Calculated properties

HSE06 on r2SCAN+rVV10 geometries predicts that wurtzite AlN with In on 4.17% of the cation sites and Gd on 4.17% of the cation sites (stress-free, one quasi-random Al44In2Gd2N48 cell) (remark: this method missed its lab check; 4f levels left out) has a calculated electronic band gap (counting any defect levels) of 4.8 eV. r2SCAN+rVV10 on rev-vdW-DF2 geometries gives an ordered monolayer of the phosphonic acid C6H7O3P (R-PO(OH)2 → RPO3H* + H*, R = phenyl, H* on a surface anion) on uncoated RuO2(110) substrate (surface density 2.55 molecules per nm², 1 in each cell) (remark: this kind of calculation missed its lab check; r2SCAN+rVV10's magnetism here may be an artefact; such changes were mostly too negative; without spin, though the layer may be magnetic) a coating-induced work function change of -0.98 eV. RPBE//r2SCAN+rVV10 predicts that the reaction Ga* + F* + SiI4(g) → GaI* + SiFI3(g) at the added Ga atom (originally bonded to 6 F) on GaF3(01-12) carrying one additional GaF3 formula unit (2.01 nm² surface cell) (remark: not checked against measurements) has an energy of reaction for ligand uptake of -1.02 eV. r2SCAN gives He trapped at a vacancy of Ta in Ta2N [P-31m] (He next to 3 N, including the vacancy's formation, He taken from He gas, removed Ta referred to the pure element) (remark: not checked against measurements) an E_sol (no ZPE) of 3.50 eV and a zero-point-corrected energy of solution ΔE_sol of 3.59 eV. HSE06 predicts that vanadium (V, which isn't a vacancy) on Ga's site in GaAl3P4 [P-43m] (an ordered alloy) (remark: this method missed its lab check) has a highest stable charge state of 0.00 e and a lowest charge state that is stable of -1 e. HSE06 ΔSCF on r2SCAN geometries predicts that an In atom (with a share of the trapped electrons; neighbours O at 2.14, 2.15 and 2.24 Å; nearest metal Zn at 2.52 Å; 1.83 Å from the defect) at an O vacancy with one H 2.7 Å away (charge -1; as H on metal; the missing O was bonded to 1 In, 1 Ga and 1 Zn; the metals nearest to the vacant site are Zn at 1.8 Å, In at 1.8 Å, In at 2.8 Å, In at 2.9 Å and Ga at 3.1 Å) in amorphous multicomponent oxide with In, Ga and Zn cations in a mole ratio of 4:2:3 (remark: not checked against measurements; a learned potential made the glass; metals trap two of the electrons, and in HSE06 such forms are almost never as stable as charge +1; without the cell's charged background, about 0.2 eV higher per unit of positive charge) has an In 3d core-level binding energy shift relative to the In average in the defect-free film of -0.53 eV. r2SCAN+rVV10 predicts that a free-standing (-111) film of 6 cation layers cut from monoclinic (P21/c) ZrO2 (bare, doped with 1 Zn for Zr and 1 O vacancy per 44 Å² cell, dopants in the outermost cation layer) (remark: not checked against measurements; the k-mesh can miss a band edge) has an E_vac − E_VBM at the surface closest to the dopants of 6.89 eV, an ionisation potential of the surface furthest from the dopants of 6.81 eV, a depth of the conduction band minimum below the vacuum level of the face near the dopants of 3.02 eV, a χ (surface far from the dopants) of 2.93 eV and a calculated electronic band gap (counting any surface states) of 3.9 eV. PW6B95-D3(BJ)//ωB97X-D3(BJ) gives the gas-phase ligand exchange Si(CH3)3(N(CH3)2) + GeH4 → SiH(CH3)3 + GeH3N(CH3)2 (remark: not checked against measurements) a 298 K reaction enthalpy of 57.2 kJ/mol. HSE06 on r2SCAN geometries gives an O atom (bonded to 1 Ga and 3 Zn; 3.46 Å from the defect) at an O vacancy with one H 2.2 Å away (charge -1; as H on metal; the missing O was bonded to 1 Ga and 3 Zn; the metals nearest to the vacant site are Ga at 1.5 Å, Zn at 1.7 Å, Zn at 1.8 Å, Zn at 2.0 Å and Ga at 3.3 Å) in amorphous Ga-Zn oxide (Ga:Zn = 1:1) (remark: such values missed their lab check; a learned potential made the glass; metals trap two of the electrons) a C_Q (e²qQ/h) of ¹⁷O of -3.15 MHz. r2SCAN gives a substitutional H on an O site in amorphous indium tungsten oxide (In/W = 5/1) (H sitting 1.82 Å from the W it is bonded to, first O neighbour of H at 2.30 Å, defect in the +1 charge state) (remark: a learned potential made the glass; this method's wavenumbers just missed their lab check) a largest harmonic wavenumber of the hydrogen vibrations of 1497 1/cm and a Bader charge of H of -0.47 e. PBEsol predicts that the band of the C-C stretch of CH3 bonded to C (mixed with the wag of SiH2 bonded to N and O; the lower in wavenumber of 2 such; 2 modes per cell) at the reacting site before the step O-H* + O-SiH2(NEt2)* → (O)2SiH2* + HNEt2 (earlier: SiH2(NEt2)2 binds at O-H and loses NEt2 as HNEt2) on amorphous InGaZnO4 with 6.9 OH per nm² (1.2 nm² cell) (remark: not checked against measurements; one small patch, and a learned potential made the glass; rough, from few k-points) has an IR intensity per cell summed over both in-plane directions of 410 km/mol. r2SCAN ΔSCF predicts that an O atom (of a hydroxyl; neighbours Ga at 1.87 Å (which has 5 O), Zn at 2.05 Å (4 O); H at 1.022 Å; 1.02 Å from the defect) at interstitial H (charge +1; as a hydroxyl; nearest metals Ga at 2.4 Å, Ga at 2.5 Å, Zn at 2.6 Å, Zn at 2.7 Å and Ga at 2.9 Å) in amorphous In-Ga-Zn oxide (In:Ga:Zn = 1:3:6) (remark: a learned potential made the glass; without the cell's charged background, about 0.2 eV higher per unit of positive charge) has an O 1s core-level binding energy shift relative to the O average in the defect-free film of 1.22 eV.